First-principles data

hybrid DFT (HSE06) predicts that a Hf monovacancy in ferroelectric orthorhombic HfO$_2$ (charge -1, spin 1/2, about C1 symmetry, nucleus: O with 1 O at 1.32 Å and 1 Hf at 2.40 Å, part of the defect and with the most spin) (remark: the state is in doubt; the electron may be partly the host's own) has a principal ¹⁷O hyperfine value (smallest in size) of 49.4 MHz, a principal ¹⁷O hyperfine value (middle in size) of 52.1 MHz, a principal ¹⁷O hyperfine value (largest in size) of -266 MHz and a core-polarization part of the isotropic ¹⁷O hyperfine coupling of 88.2 MHz.

hybrid DFT (HSE06) gives the C–Cu complex (C$_\text{Si}$–Cu$_\text{i}$) in α-quartz SiO$_2$ (charge 0, spin 1/2, about C2 symmetry, nucleus: O with 2 Si at 1.61 Å, 3.14 Å from the atom with the most spin, mean of 2 alike) a principal ¹⁷O hyperfine value (smallest in size) of -0.39 MHz, a principal ¹⁷O hyperfine value (middle in size) of -0.43 MHz, a principal ¹⁷O hyperfine value (largest in size) of -2.11 MHz and a core-polarization part of the isotropic ¹⁷O hyperfine coupling of 0.23 MHz.